Within r²SCAN+U shifted to the HSE06 gap, CrKFr$_{2}$F$_{6}$ (Fm$\bar{3}$m) is found to have an optical absorption edge at 10 μm⁻¹ (direct transitions only) of 8.46 eV, an α$_{dir}$(589 nm) of 0.00 per μm and an ideal solar conversion efficiency of a 0.5 micron thick PV cell without phonon-assisted absorption of 0.0 %. Zn$_{4}$B$_{6}$O$_{13}$ (I$\bar{4}$3m) was studied in r²SCAN shifted to the HSE06 gap, where its optical absorption edge at 10 μm⁻¹ (direct transitions only) equals 6.22 eV, its α$_{dir}$(589 nm) equals 0.00 per μm and its ideal solar conversion efficiency of a 0.5 micron thick PV cell without phonon-assisted absorption equals 0.0 %. Within r²SCAN+rVV10 shifted to the HSE06 gap, Y$_{5}$LiSe$_{8}$ (F$\bar{4}$3m) is found to have an optical absorption edge at 10 μm⁻¹ (direct transitions only) of 3.43 eV, an α$_{dir}$(589 nm) of 0.00 per μm and an ideal solar conversion efficiency of a 0.5 micron thick PV cell without phonon-assisted absorption of 3.2 %. PuRbCs$_{2}$F$_{6}$ (Fm$\bar{3}$m) was studied in r²SCAN shifted to the HSE06 gap, where its optical absorption edge at 10 μm⁻¹ (direct transitions only) equals 5.59 eV, its α$_{dir}$(589 nm) equals 0.00 per μm and its ideal solar conversion efficiency of a 0.5 micron thick PV cell without phonon-assisted absorption equals 0.1 %. AmCr$_{2}$F$_{12}$ (P$\bar{1}$) was studied in r²SCAN+U+rVV10 shifted to the HSE06 gap, where its optical absorption edge at 10 μm⁻¹ (direct transitions only) equals 1.92 eV, its α$_{dir}$(589 nm) equals 24 per μm and its ideal solar conversion efficiency of a 0.5 micron thick PV cell without phonon-assisted absorption equals 23.5 %. Within r²SCAN+U+rVV10 shifted to the HSE06 gap, K6FeBr8 (I4/mmm) is found to have an optical absorption edge at 10 μm⁻¹ (direct transitions only) of 5.07 eV, an α$_{dir}$(589 nm) of 0.00 per μm and an ideal solar conversion efficiency of a 0.5 micron thick PV cell without phonon-assisted absorption of 0.0 %. VGaCs$_{2}$F$_{6}$ (R$\bar{3}$m) was studied in r²SCAN+U shifted to the HSE06 gap, where its optical absorption edge at 10 μm⁻¹ (direct transitions only) equals 6.55 eV, its α$_{dir}$(589 nm) equals 0.00 per μm and its ideal solar conversion efficiency of a 0.5 micron thick PV cell without phonon-assisted absorption equals 0.1 %. Within r²SCAN shifted to the HSE06 gap, RuCa$_{2}$H$_{6}$ (Fm$\bar{3}$m) is found to have an optical absorption edge at 10 μm⁻¹ (direct transitions only) of 5.35 eV, an α$_{dir}$(589 nm) of 0.00 per μm and an ideal solar conversion efficiency of a 0.5 micron thick PV cell without phonon-assisted absorption of 0.0 %. Within r²SCAN+rVV10 shifted to the HSE06 gap, CaNa$_{6}$I$_{8}$ (Fm$\bar{3}$m) is found to have an optical absorption edge at 10 μm⁻¹ (direct transitions only) of 5.45 eV, an α$_{dir}$(589 nm) of 0.00 per μm and an ideal solar conversion efficiency of a 0.5 micron thick PV cell without phonon-assisted absorption of 0.0 %. ZrBiBaNaO$_{6}$ (F$\bar{4}$3m) was studied in r²SCAN shifted to the HSE06 gap, where its optical absorption edge at 10 μm⁻¹ (direct transitions only) equals 4.32 eV, its α$_{dir}$(589 nm) equals 0.00 per μm and its ideal solar conversion efficiency of a 0.5 micron thick PV cell without phonon-assisted absorption equals 0.1 %. AgLaFr$_{2}$Br$_{6}$ (Fm$\bar{3}$m) was studied in r²SCAN+rVV10 shifted to the HSE06 gap, where its optical absorption edge at 10 μm⁻¹ (direct transitions only) equals 5.45 eV, its α$_{dir}$(589 nm) equals 0.00 per μm and its ideal solar conversion efficiency of a 0.5 micron thick PV cell without phonon-assisted absorption equals 0.0 %. MgS (F-43m) was studied in r²SCAN shifted to the HSE06 gap, where its optical absorption edge at 10 μm⁻¹ (direct transitions only) equals 5.48 eV, its α$_{dir}$(589 nm) equals 0.00 per μm and its ideal solar conversion efficiency of a 0.5 micron thick PV cell without phonon-assisted absorption equals 0.0 %.